Simulation summary

compound & symmetry & theory & G$_{Hill}$ [GPa] & VRH-averaged elastic modulus E [GPa] & elastic constant C$_{11}$ [GPa] & elastic constant C$_{12}$ [GPa] & elastic constant C$_{13}$ [GPa] & elastic constant C$_{33}$ [GPa] \\
\hline
Ti$_2$WC$_2$Si & #187 & PET-MAD-S 1.6 (machine-learned potential) & 109.6 & 278.3 & 313.3 & 117.8 & 161.2 & 307.1 \\